Computed values

compound; space group; theory; result
AlH4; P-31m; r2SCAN+rVV10; "in-plane (ab) hole effective mass 2.6 m0; effective hole mass along the crystallographic c axis 6.9 m0"
monoclinic LuBiO₃; C2/c, No. 15; r²SCAN; "hole effective mass at 14 degrees from the direction perpendicular to the bc plane 3.0 m0; mh* (14° from c) 6.5 m0; hole mass along the b-axis 9.6 m0"
orthorhombic SrCeO₂I; Cmcm, No. 63; r2SCAN+U; "hole mass along the b-axis 23 m0; effective hole mass along the crystallographic c axis 25 m0; hole effective mass along the a axis 45 m0"
monoclinic LiCl₅; Cm, No. 8; r2SCAN+rVV10; "hole mass along the b-axis 1.3 m0; effective mass of holes at 2° to the ab-plane normal 9.5 m0; mh* (2° from a) 29 m0"
triclinic RbFe₂AuBr₈; P1̄, No. 2; r2SCAN+U+rVV10; "hole mass 14° off the (010) normal 4.4 m0; mh* (11° from a) 14 m0; effective mass of holes at 3° to the ab-plane normal 48 m0"
orthorhombic CsTb₂Ag₃Se₅; Cmcm, No. 63; r2SCAN+rVV10; "hole effective mass along the a axis 0.24 m0; effective hole mass along the crystallographic c axis 0.97 m0; hole mass along the b-axis 1.9 m0"
tetragonal ordered Mg₀.₅Zn₀.₅Se; I4̄2d, No. 122; r2SCAN+rVV10; "in-plane (ab) hole effective mass 0.95 m0; effective hole mass along the crystallographic c axis 0.91 m0"
tetragonal Rb₂PtBr₂F₄; I4/mmm, No. 139; r²SCAN; "in-plane (ab) hole effective mass 3.2 m0; effective hole mass along the crystallographic c axis 1.6 m0"